crystal  symmetry  case  functional  remark  energy of formation [eV]
Sc6O5 (scandium oxide)  C2/m, monoclinic  neutral point defect V(O) (site 3 of 3), 33-atom host supercell, O-rich regime  HSE06  doubtful: it includes the strain energy of another functional's geometry  5.68
In4Al4P3As5  Cm, monoclinic  neutral point defect As(Al) (next to 2 As and 2 P), 32-atom cell, chemical potentials of the pure elements  PBEsol  -  2.24
Ti4RhPd  P4/mmm  neutral Rh vacancy, 54-atom cell, from the pure elements  mBEEF  doubtful: it includes the strain energy of another functional's geometry  2.83
Ga7P2As2Sb3  Cm, monoclinic  neutral point defect Ga(Sb) (site 2 of 3), 28-atom cell, chemical potentials of the pure elements  LDA  doubtful: it includes the strain energy of another functional's geometry  1.05
Co3Se4O10Cl2  C2/m, monoclinic  neutral point defect H(i), 38-atom cell, chemical potentials of the pure elements  r2SCAN  -  0.16
La2Ni4P3 (lanthanum nickel phosphide)  I-4m2, tetragonal  neutral point defect La(i), 36-atom cell, chemical potentials of the pure elements  MACE-MPA-0 (machine-learned potential)  -  1.40
Ba3Rh2BiO9 (barium rhodium bismuth oxide)  P-3m1, trigonal  neutral point defect O(i), 30-atom cell, chemical potentials of the pure elements  r2SCAN+rVV10  -  1.06
Hf3NbCN2  Imm2, orthorhombic  neutral point defect V(Nb), 35-atom cell, chemical potentials of the pure elements  PET-OMAD-S (machine-learned potential)  -  4.01
Sr2CaIn2As4 (strontium calcium indium arsenide)  P-1, triclinic  neutral point defect In(As) (next to 1 Ca, 3 In and 3 Sr), 36-atom cell, chemical potentials of the pure elements  AM05  doubtful: it includes the strain energy of another functional's geometry  1.76
Mg-Rh-Ni-In compound Mg3Rh2NiIn3  P-62m, hexagonal  neutral point defect Ni(Rh), 27-atom cell, chemical potentials of the pure elements  MACE-MPA-0 (machine-learned potential)  -  0.74
Zr4NbN5 (zirconium niobium nitride)  R-3m, rhombohedral  neutral point defect V(Zr) (site 2 of 2), 30-atom cell, chemical potentials of the pure elements  WC  doubtful: it includes the strain energy of another functional's geometry  3.80
rock-salt InAs  Fm-3m  neutral As vacancy, 32-atom cell, As-rich  HSE06  doubtful: it includes the strain energy of another functional's geometry  -0.40
Cd5HgS3Se3  Cm  neutral S interstitial, 36-atom cell, from the pure elements  HSE06  -  1.23
B6PAs3Sb2  P3m1, trigonal  neutral point defect O(i), 48-atom cell, chemical potentials of the pure elements  r2SCAN  -  -1.95
LaRh2P2 (lanthanum rhodium phosphide)  P4/nmm, tetragonal  neutral point defect V(La), 40-atom cell, chemical potentials of the pure elements  SevenNet-0 (machine-learned potential)  -  3.55
Zr3PbO8 (zirconium lead oxide)  I-42m, tetragonal  neutral point defect V(Zr) (4-fold site), 24-atom cell, chemical potentials of the pure elements  SCAN+rVV10  doubtful: it includes the strain energy of another functional's geometry  16.78